DFT results

hexagonal close-packed rhenium by PW91 → theoretical energy gap 0.0 eV [lab value: band gap = 0 eV (a metal, no gap)]
Ta3B2 (tantalum boride), film, in (100) orientation,, thickness: approx. 9 Å by DFT (r2SCAN) → theoretical energy gap 0.0 eV